First-principles data

| crystal | system | functional | remark | result |
|---|---|---|---|---|
| vitreous Zn₂SiO₄ | reaction Si-O + H2 → Si-H + H-O of one molecule with one Si-O bond, for cleavage of one typical Si–O bond of length 1.61 Å, Si center bound to 4 O, departing O bound to 1 Si and 2 Zn, angles at O of 118° and 148° to the bond | PBE0-D3(BJ) on r2SCAN+rVV10 geometries | a learned potential made the glass; reducing the cations instead may be far more favourable; the highest of 2 saddles; the attacked bond doesn't fully break; a higher saddle may lie on the way | computed Eg(Γ) at the transition state 4.50 eV |
| vitreous La₂Si₂O₇ | reaction La-O + HBr → La-Br + H-O of one molecule with one La-O bond, at a representative 2.52 Å La–O bond, with the attacked La coordinated by 8 O, and the leaving O by 1 Si and 3 La at 96°, 113° and 125° to that bond | PBE0-D3(BJ) on r2SCAN+rVV10 geometries | a learned potential made the glass; the molecule falls apart with no barrier; the attacked bond doesn't fully break | computed zone-center band gap of the reacted supercell 6.31 eV |
| vitreous GeSe₂ | reaction Ge-Se + HBr → Ge-Br + H-Se of one molecule with one Ge-Se bond, one bond chosen as representative, 2.65 Å long, coordination 3 Se at the attacked Ge and 3 Ge at the leaving Se, angles to the bond at that Se 97° and 105° | r2SCAN+rVV10 | a learned potential made the glass; the attacked bond doesn't fully break | computed Eg(Γ) at the transition state 1.08 eV; computed zone-center band gap of the reacted supercell 1.04 eV |
| vitreous ZnSnO₃ | reaction Sn-O + H2O → Sn-OH + H-O of one molecule with one Sn-O bond, single representative site, r(Sn–O) = 2.13 Å, 6 O on the attacked Sn, 1 Zn + 2 Sn on the leaving O, angles to the bond 102°/134° | PBE0-D3(BJ) on r2SCAN+rVV10 geometries | a learned potential made the glass | computed Eg(Γ) before the molecule arrives 3.16 eV |
| vitreous In₂O₃ | reaction In-O + CH3OH → In-OCH3 + H-O of one molecule with one In-O bond, for one 2.19 Å bond chosen as representative, with 6 O around the In under attack and 4 In around the leaving O, at 97°, 98° and 99° to the bond | PBE0-D3(BJ) on r2SCAN+rVV10 geometries | a learned potential made the glass; the molecule splits at another bond first; the attacked bond doesn't fully break | computed zone-center band gap of the reacted supercell 2.68 eV |
| vitreous Al₃O₃N | reaction Al-N + HCl → Al-Cl + H-N of one molecule with one Al-N bond, local environment of one typical 1.89 Å bond: 2 O and 2 N around the attacked Al, 4 Al around the leaving N, whose remaining bonds make 95°, 105° and 127° with that bond | r2SCAN+rVV10 | a learned potential made the glass | computed Eg(Γ) before the molecule arrives 3.76 eV |
| vitreous SrTiO₃ | reaction Sr-O + HCl → Sr-Cl + H-O of one molecule with one Sr-O bond, at a representative 2.48 Å Sr–O bond, with the attacked Sr coordinated by 6 O, and the leaving O by 1 Ti and 3 Sr at 99°, 110° and 149° to that bond | PBE0-D3(BJ) on r2SCAN+rVV10 geometries | a learned potential made the glass; the molecule falls apart with no barrier; the attacked bond doesn't fully break | computed zone-center band gap of the reacted supercell 5.07 eV |
| vitreous CaMgSi₂O₆ | reaction Si-O + HF → Si-F + H-O of one molecule with one Si-O bond, at one 1.62 Å bond of the attacked SiO4 unit, selected for low transition-state energy, the leaving O bound to 1 Si and 2 Mg at 110° and 120° from the bond | PBE0-D3(BJ) on r2SCAN+rVV10 geometries | a learned potential made the glass | computed Eg(Γ) before the molecule arrives 6.59 eV; computed reactant-state energy gap of the cell at the Gamma point (molecule alongside) 6.61 eV |
| borophosphosilicate glass with three B and two P to 14 Si (modelled as Si28B6P4O75) | reaction B-O + HBr → B-Br + H-O of one molecule with one B-O bond, at one 1.36 Å bond picked as typical, with the attacked B bonded to 3 O, and the leaving O to 1 B and 1 Si at an angle of 137° to the bond | PBE0-D3(BJ) on r2SCAN+rVV10 geometries | the glass is a bond-switching model; the attacked bond doesn't fully break | computed Eg(Γ) at the transition state 6.62 eV; computed zone-center band gap of the reacted supercell 6.76 eV |
| vitreous Nb₂O₅ | reaction Nb-O + NH3 → Nb-NH2 + H-O of one molecule with one Nb-O bond, for one 1.84 Å Nb–O bond chosen for its low-energy transition state, attacked Nb coordinated by 5 O, leaving O by 2 Nb, Nb–O–Nb angle 132° | PBE0-D3(BJ) on r2SCAN+rVV10 geometries | a learned potential made the glass | computed Eg(Γ) before the molecule arrives 4.87 eV; computed reactant-state energy gap of the cell at the Gamma point (molecule alongside) 4.93 eV; computed Eg(Γ) at the transition state 4.71 eV; computed zone-center band gap of the reacted supercell 4.80 eV |
| borosilicate glass with four B to 15 Si (modelled as Si30B8O72) | reaction Si-O + HCl → Si-Cl + H-O of one molecule with one Si-O bond, at one 1.62 Å bond picked for a low transition state, with the attacked Si bonded to 4 O, and the leaving O to 1 B and 1 Si at an angle of 136° to the bond | r2SCAN+rVV10 | the glass is a bond-switching model | computed Eg(Γ) before the molecule arrives 6.20 eV; computed reactant-state energy gap of the cell at the Gamma point (molecule alongside) 6.14 eV; computed Eg(Γ) at the transition state 5.88 eV; computed zone-center band gap of the reacted supercell 6.22 eV |
| amorphous TiSi2O6 | reaction Si-O + NH3 → Si-NH2 + H-O of one molecule with one Si-O bond, at one 1.61 Å bond picked for a low product, with the attacked Si bonded to 4 O, and the leaving O to 1 Si and 1 Ti at an angle of 159° to the bond | r2SCAN+rVV10 | a learned potential made the glass | computed Eg(Γ) before the molecule arrives 3.71 eV; computed reactant-state energy gap of the cell at the Gamma point (molecule alongside) 3.61 eV; computed zone-center band gap of the reacted supercell 3.74 eV |